Calculated properties

At the rev-vdW-DF2 level, SiClN(CH3)2 adsorbed on Si-terminated HfSi(210) (axes b < c < a) shows a minimum bond length from adsorbed-species nitrogen to surface hafnium of 2.35 angstrom, a shortest Si(adsorbate)–Si(surface) bond length of 2.45 angstrom, a minimum bond length from adsorbed-species silicon to surface hafnium of 2.63 angstrom, a length of the C–N bond in the adsorbed state of 1.49 angstrom, a length of the N–Si bond in the adsorbed state of 1.85 angstrom and a length of the Si–Cl bond in the adsorbed state of 2.12 angstrom.